DFT results

* Si0.5Ge0.5(100)-(2×1), with one H on each dimer atom, O atom (in Cl2HMoO; bonded to Mo) of reacted MoO2Cl2 (split into Cl2HMoO (with H from the slab, on Ge) and O (on Si)), coverage 0.82 per nm²: PBEsol ΔSCF on r2SCAN+rVV10 geometries (remark: its lab check passed, but had no case like this; one random arrangement of the alloy; other products may be lower; less sure, as electrons probably drifted into a level that the hole pulls down) core-level O 1s binding energy (from the vacuum level of the adsorbate-free surface, calibrated to one measured line) 536.12 eV
* gaseous LaBr, name: lanthanum monobromide: r2SCAN-D4//ωB97X-D3(BJ) (remark: not checked against measurements; a ground state's spin is unsure) adiabatic ionization energy 5.71 eV, vertical electron affinity 0.86 eV, adiabatic electron affinity 0.94 eV
* Ti-substituted wurtzite ZnO (cation-site fraction 2.08%) with compensating cation vacancies (cation-site fraction 2.08%), zero stress, one Zn46TiO48 special quasirandom structure (SQS): DFT-LDA (remark: the same calculation in HSE06 missed its lab check) theoretical band gap (counting any defect levels) 0.80 eV
* N_O defect in a-In-Zn-O (In/Zn = 5/1), charge 0, with N bonded to Zn at 1.95 Å, Zn at 1.98 Å, In at 2.17 Å, In at 2.28 Å: r2SCAN meta-GGA (remark: a learned potential made the glass) Bader charge of that N -1.23 e
* 5-cation-layer free-standing (111) slab of cubic P-43m ZrO2, each surface carrying 1 added HF per 45 Å²: r2SCAN+rVV10 (remark: not checked against measurements; the film left that phase as it relaxed, and what it became depends on the search; sensitive to the arrangement of H) magnitude of the difference between its faces' vacuum levels 0.01 eV
* hydroxylated monoclinic HfO2(-111), with 2.3 terminal OH and 2.3 bridging OH per nm², Hf atom (bonded to 4 N, and to 2 O of the surface) of intact adsorbed Hf(NMe2)4, coverage 0.76 per nm²: HSE06 ΔSCF on r2SCAN+rVV10 geometries (remark: its lab check passed, but had no case like this; at best metastable, as a reacted form is lower; less sure for a transition metal in a compound) core-level Hf 4f7/2 binding-energy shift (relative to the substrate's own line) -0.36 eV
* amorphous indium gallium zinc oxide with an atomic ratio of In:Ga:Zn = 2:2:1, Zn atom (bonded to 5 O; 3.96 Å from the defect) at interstitial H (charge -1; as H on metal; nearest metals Ga at 1.8 Å, In at 2.0 Å, In at 2.7 Å, In at 3.0 Å and Ga at 3.0 Å): LAK on r2SCAN geometries (remark: such values missed their lab check; a learned potential made the glass; usually not the lowest form at this charge; the sign means little, as η is near 1) quadrupole coupling C_Q of ⁶⁷Zn -10.0 MHz
* conversion of surface-bound AlH3Cl and MoCl3 into surface-bound MoHCl3 and AlH2Cl on Mo(110): rev-vdW-DF2 (remark: this method puts whole depositions too far uphill; a bond is so stretched that an adsorbate may be little more than its pieces) reaction energy (each species adsorbed separately) -1.02 eV
* perovskite SrTiO3, (001) film at +1% biaxial strain, space group Ima2, pseudocubic axes a ≤ b: PBEsol on r2SCAN+rVV10 geometries (remark: this method missed its lab check) optical permittivity along a 5.97, optical permittivity along b 5.96, optical permittivity along c 6.23
* a free-standing (-111) film of 5 cation layers cut from monoclinic (P21/c) Hf0.5Zr0.5O2, Hf and Zr in alternate planes, at +1.5% biaxial strain, bare: r2SCAN+rVV10 (remark: not checked against measurements) surface energy (mean of both faces, relative to the equally strained crystal) 1.48 J/m², energy relative to the bulk monoclinic (P21/c) phase without strain 437.1 meV per cation, energy of the equally strained crystal that it was cut from relative to the bulk monoclinic (P21/c) phase without strain 19.5 meV per cation, magnitude of the difference between its faces' vacuum levels 0.01 eV
* gaseous Mg(EtCp), name: (ethylcyclopentadienyl)magnesium: r2SCAN-D4//ωB97X-D3(BJ) (remark: not checked against measurements) vertical ionization energy 6.69 eV, adiabatic ionization energy 6.45 eV, vertical electron affinity 0.61 eV, adiabatic electron affinity 0.87 eV, anion vertical detachment energy 1.14 eV
* 5-layer stack of WS2 in AbA CaC AcA BaB AbA stacking, registry given bottom first, anions in caps: r2SCAN+rVV10 lattice constant (fixed at the lone layer's) 3.173 Å
* methylated a-SiO2 (SiOCH model) with 2.8 Si-CH3 and 1.4 OH per nm², reaction Ru(tmm)(CO)3 → Ru(tmm)(CO)2* + CO (Ru(tmm)(CO)3 = tricarbonyl(trimethylenemethane)ruthenium) at a full inhibitor layer of (dimethylamino)dimethyl(octyl)silane (bound by SiMe2(nOct)(NMe2) + H* → SiC10H23* + C2H7N; 0.7 per nm²), 1.45 nm² slab cell, gas phase at 10 Pa: transition-state theory on r2SCAN+rVV10 (remark: not checked against measurements; one patch of a glass that a learned potential made; the slab may have a lower form; with estimated vibrations) log10 of the rate constant of desorption of the gaseous product in s⁻¹ (250 °C) 12.1, log10 of the reaction probability per collision (250 °C) -19.2
* epitaxial Ag strained to the in-plane lattice of Al(111): RPBE (remark: the same calculation in r2SCAN+rVV10 missed its lab check on wetting) energy per atom to add monolayer 1 from the unstrained bulk metal (negative if it wets) -0.11 eV, energy per atom to add monolayer 2 from the unstrained bulk metal 0.01 eV, energy per atom to add monolayer 3 from the unstrained bulk metal 0.03 eV, change in surface energy from the first monolayer, against the bulk metal -0.25 J/m², binding energy per atom of the first monolayer against free atoms (positive if bound) 2.13 eV, energy per atom to bury the first monolayer under the substrate's top layer 0.09 eV
* MnP-type nickel monosilicide, Ge dopant on a Si site: RPBE (remark: not checked against measurements) relaxation volume 3.2 Å³, slope of the formation energy with tensile biaxial strain in the (001) plane -34 meV/%, slope of the formation energy with tensile strain under uniaxial stress along [100] -11 meV/%
* atomic O on the stepped Ru(10-15) surface, 1.0 O atoms per nm², energetically preferred site: rev-vdW-DF2 (remark: this method missed its lab check on pure metals) adsorption energy (O taken from gaseous H2O minus H2, negative if exothermic) -0.85 eV
* WCl4(C2H4) + Cl⁻ channel of DEA to gaseous WCl5(C2H4): B2GP-PLYP-D3(BJ)//ωB97X-D3(BJ) (remark: not checked against measurements; a ground state's spin is unsure) thermochemical threshold energy at 0 K -0.98 eV
* CHCHCHCC/MoSi2(10-11) (hexagonal phase, Si termination): optB88-vdW//rev-vdW-DF2 (remark: the same calculation in rev-vdW-DF2 missed its lab check) formation energy (against CH4(g) and H2(g)) 5.49 eV
* the reaction Rh(PF3)4* → Rh(PF3)3* + PF3* on Rh(111): harmonic transition-state theory on optB88-vdW//rev-vdW-DF2 (remark: the same calculation in rev-vdW-DF2 missed its lab check on barriers) log10 of the forward rate constant in s⁻¹ (200 °C) 11.6, log10 of the forward rate constant in s⁻¹ (300 °C) 11.8, log10 of the forward rate constant in s⁻¹ (400 °C) 11.9
* pseudomorphic Ni on V(100), 3 monolayers: r2SCAN+rVV10 (remark: the slab's magnetism may be an artefact) work function 4.27 eV, shortest distance from the first layer to substrate V 2.46 Å, Bader charge per atom of the first layer -0.58 e, magnitude of the top layer's Hirshfeld spin moment per atom 1.00 μB, top layer's d-band centre relative to the Fermi level -1.75 eV
* 4H-silicon carbide (P6_3mc, No. 186), Ge dopant on a C site, 4H polytype, carbon h site, +1 charge state with 1 unpaired spin, defect density 1e20 cm⁻³, without electron-phonon scattering: HSE06 (partly with r2SCAN force constants) + T-matrix and Boltzmann transport (remark: the same calculation in r2SCAN missed its lab check on dopants that give free carriers; the defect's scattering is probably a little low; leaves out scattering by the defect's spin or reorientation; rough, as its electronic state depends on the k-points; the force constants are rough) lattice thermal conductivity at 300 K (perpendicular to c) 145 W/(m K), lattice thermal conductivity at 300 K (along c) 142 W/(m K)
* HF-modified GaN(0001) (1.0 HF adsorbed per nm², top Ga initially 75% OH-capped and 25% H2O-capped), removal of one surface atom as NH3(g), 1.05 nm² slab cell: rev-vdW-DF2//r2SCAN+rVV10 (remark: not checked against measurements; an upper bound; the polar slab has an unscreened field; the starting surface has a lower form) removal energy (at the easiest site found, with any ligands taken from the surface) 1.43 eV
* rhombohedral germanium telluride, interstitial K atom: r2SCAN+rVV10 (remark: the guest may have taken a host atom's site) distance from the K atom to its nearest neighbour, Ge (charge +1) 3.04 Å
* yttrium-doped HfO2 in the polar Pca2_1 phase, Y on 6.25% of cation sites with compensating V_O on 1.56% of O sites, one Hf30Y2O63 quasi-random supercell as a single-domain (001) film, equibiaxial strain of 0%, Voigt axes set with 1 on the long axis and 3 on the polarization vector counted from the fluorite structure: DFT-LDA (remark: not checked against measurements) elastic constant C11 407 GPa, elastic constant C22 400 GPa, elastic constant C33 391 GPa, elastic constant C23 137 GPa, elastic constant C13 134 GPa, elastic constant C12 167 GPa